Formula  Space group  Case  Method  Result
CaSn<sub>2</sub>F<sub>6</sub> (calcium tin fluoride)  P-1, no. 2  La<sub>Ca</sub> center  r²SCAN+rVV10 with HSE06 band edges  emission FWHM at 300 K for hole capture in charge state 0 0.64 eV
alpha-quartz GeO<sub>2</sub>  -  F<sub>O</sub> center  r2SCAN  (+1/-1) transition level above the valence band 3.30 eV